Calculated properties

InGaZnO4 in the amorphous state, 15 O atoms (those within 4 Å of the defect) at an O vacancy holding one H (charge -1; as H on metal; the missing O was bonded to 1 In, 1 Ga and 1 Zn; nearest metals Ga at 1.7 Å, Zn at 1.7 Å, In at 2.4 Å, Ga at 2.6 Å and In at 2.9 Å)
functional: r2SCAN meta-GGA
remark: not checked against measurements; a learned potential made the glass; it may ionize in a larger cell; metals trap two of the electrons, and in HSE06 such forms are almost never as stable as charge +1; without the cell's charged background, about 0.2 eV higher per unit of positive charge
initial-state ⟨E_B(defect) − E_B(no defect)⟩ for the O 1s level of the same atoms: -0.19 eV

amorphous In-Ga-Zn-O (In:Ga:Zn = 1:3:2), 12 O atoms (those within 4 Å of the defect) at interstitial H (charge -1; as H on metal; nearest metals Zn at 1.7 Å, Zn at 1.7 Å, Ga at 2.6 Å, Ga at 3.0 Å and Zn at 3.6 Å)
functional: r2SCAN meta-GGA
remark: not checked against measurements; a learned potential made the glass; usually not the lowest form at this charge; without the cell's charged background, about 0.2 eV higher per unit of positive charge
initial-state ⟨E_B(defect) − E_B(no defect)⟩ for the O 1s level of the same atoms: -0.07 eV

amorphous In-Ga-Zn-O (In:Ga:Zn = 5:1:3), 16 O atoms (those within 4 Å of the defect) at an O vacancy with one H 2.4 Å away (charge -1; as H on metal; the missing O was bonded to 2 In, 1 Ga and 1 Zn; the metals nearest to the vacant site are In at 1.5 Å, In at 1.8 Å, Zn at 2.6 Å, Ga at 2.9 Å and Zn at 3.7 Å)
functional: r2SCAN meta-GGA
remark: not checked against measurements; a learned potential made the glass; it may ionize in a larger cell; metals trap two of the electrons, and in HSE06 such forms are almost never as stable as charge +1; without the cell's charged background, about 0.2 eV higher per unit of positive charge
initial-state ⟨E_B(defect) − E_B(no defect)⟩ for the O 1s level of the same atoms: -0.17 eV

amorphous In-Ga-Zn oxide (In:Ga:Zn = 1:2:1), 11 O atoms (those within 4 Å of the defect) at an O vacancy (charge +2; the missing O was bonded to 2 Ga and 1 Zn; nearest metals Zn at 2.1 Å, Ga at 2.3 Å, Ga at 2.9 Å, Ga at 3.0 Å and Zn at 3.7 Å)
functional: r2SCAN meta-GGA
remark: not checked against measurements; a learned potential made the glass; without the cell's charged background, about 0.2 eV higher per unit of positive charge
initial-state ⟨E_B(defect) − E_B(no defect)⟩ for the O 1s level of the same atoms: -0.02 eV

amorphous gallium-zinc oxide (1:1 Ga:Zn), 10 non-hydroxyl O atoms (those within 4 Å of the defect) at interstitial H (charge +1; as a hydroxyl; nearest metals Zn at 2.4 Å, Zn at 2.4 Å, Zn at 2.4 Å, Zn at 2.7 Å and Ga at 2.7 Å)
functional: r2SCAN meta-GGA
remark: not checked against measurements; a learned potential made the glass; without the cell's charged background, about 0.2 eV higher per unit of positive charge
initial-state ⟨E_B(defect) − E_B(no defect)⟩ for the O 1s level of the same atoms: 0.00 eV

amorphous In-Zn oxide (In:Zn = 5:1), 13 O atoms (those within 4 Å of the defect) at an O vacancy (charge +2; the missing O was bonded to 1 In and 2 Zn; nearest metals Zn at 2.0 Å, Zn at 2.1 Å, In at 2.3 Å, Zn at 3.2 Å and In at 3.6 Å)
functional: r2SCAN meta-GGA
remark: not checked against measurements; a learned potential made the glass; without the cell's charged background, about 0.2 eV higher per unit of positive charge
initial-state ⟨E_B(defect) − E_B(no defect)⟩ for the O 1s level of the same atoms: 0.25 eV

amorphous In-Ga-Zn-O (In:Ga:Zn = 2:3:1), 15 O atoms (those within 4 Å of the defect) at an O vacancy with one H 2.1 Å away (charge -1; as H on metal; the missing O was bonded to 1 In and 2 Ga; the metals nearest to the vacant site are Ga at 1.6 Å, Ga at 1.6 Å, In at 2.3 Å, Ga at 3.5 Å and Ga at 3.8 Å)
functional: r2SCAN meta-GGA
remark: not checked against measurements; a learned potential made the glass; metals trap two of the electrons, and in HSE06 such forms are almost never as stable as charge +1; without the cell's charged background, about 0.2 eV higher per unit of positive charge
initial-state ⟨E_B(defect) − E_B(no defect)⟩ for the O 1s level of the same atoms: -0.08 eV

amorphous indium-gallium oxide (1:5 In:Ga), 12 O atoms (those within 4 Å of the defect) at an O vacancy (charge +2; the missing O was bonded to 3 Ga; nearest metals Ga at 2.2 Å, Ga at 2.6 Å, Ga at 2.9 Å, Ga at 3.1 Å and Ga at 3.1 Å)
functional: r2SCAN meta-GGA
remark: not checked against measurements; a learned potential made the glass; without the cell's charged background, about 0.2 eV higher per unit of positive charge
initial-state ⟨E_B(defect) − E_B(no defect)⟩ for the O 1s level of the same atoms: 0.32 eV

amorphous In-Ga-Zn-O (In:Ga:Zn = 3:2:1), 14 O atoms (those within 4 Å of the defect) at an O vacancy (charge 0; the missing O was bonded to 1 In and 2 Ga; nearest metals In at 1.7 Å, Ga at 1.8 Å, Ga at 2.6 Å, Ga at 3.1 Å and In at 3.8 Å)
functional: r2SCAN meta-GGA
remark: not checked against measurements; a learned potential made the glass
initial-state ⟨E_B(defect) − E_B(no defect)⟩ for the O 1s level of the same atoms: 0.02 eV

Ga2O3 in the amorphous state, 12 O atoms (those within 4 Å of the defect) at interstitial H (charge -1; as H on metal; nearest metals Ga at 1.6 Å, Ga at 2.3 Å, Ga at 3.0 Å, Ga at 3.1 Å and Ga at 3.2 Å)
functional: r2SCAN meta-GGA
remark: not checked against measurements; a learned potential made the glass; usually not the lowest form at this charge; without the cell's charged background, about 0.2 eV higher per unit of positive charge
initial-state ⟨E_B(defect) − E_B(no defect)⟩ for the O 1s level of the same atoms: -0.06 eV

amorphous indium-zinc oxide (1:3 In:Zn), 14 O atoms (those within 4 Å of the defect) at an O vacancy (charge +2; the missing O was bonded to 1 In and 3 Zn; nearest metals Zn at 2.1 Å, Zn at 2.1 Å, In at 2.5 Å, Zn at 2.8 Å and In at 3.3 Å)
functional: r2SCAN meta-GGA
remark: not checked against measurements; a learned potential made the glass; without the cell's charged background, about 0.2 eV higher per unit of positive charge
initial-state ⟨E_B(defect) − E_B(no defect)⟩ for the O 1s level of the same atoms: 0.10 eV

In2O3 in the amorphous state, 12 O atoms (those within 4 Å of the defect) at an O vacancy (charge 0; the missing O was bonded to 4 In; nearest metals In at 1.9 Å, In at 2.1 Å, In at 2.3 Å, In at 2.8 Å and In at 3.9 Å)
functional: r2SCAN meta-GGA
remark: not checked against measurements; a learned potential made the glass; the structure isn't a minimum in HSE06; it may ionize in a larger cell
initial-state ⟨E_B(defect) − E_B(no defect)⟩ for the O 1s level of the same atoms: -0.01 eV

amorphous indium-zinc oxide (2:1 In:Zn), 11 O atoms (those within 4 Å of the defect) at an O vacancy holding one H (charge +1; as H on metal; the missing O was bonded to 4 In; nearest metals In at 1.9 Å, In at 2.1 Å, In at 2.4 Å, In at 2.6 Å and In at 3.3 Å)
functional: r2SCAN meta-GGA
remark: not checked against measurements; a learned potential made the glass; without the cell's charged background, about 0.2 eV higher per unit of positive charge
initial-state ⟨E_B(defect) − E_B(no defect)⟩ for the O 1s level of the same atoms: 0.14 eV

amorphous gallium-zinc oxide (1:2 Ga:Zn), 16 non-hydroxyl O atoms (those within 4 Å of the defect) at an O vacancy holding two H (charge +2; as one H on metal and a hydroxyl; the missing O was bonded to 1 Ga and 3 Zn; nearest metals Ga at 1.7 Å, Zn at 2.3 Å, Zn at 2.8 Å, Zn at 3.0 Å and Zn at 3.4 Å)
functional: r2SCAN meta-GGA
remark: not checked against measurements; a learned potential made the glass; without the cell's charged background, about 0.2 eV higher per unit of positive charge
initial-state ⟨E_B(defect) − E_B(no defect)⟩ for the O 1s level of the same atoms: 0.16 eV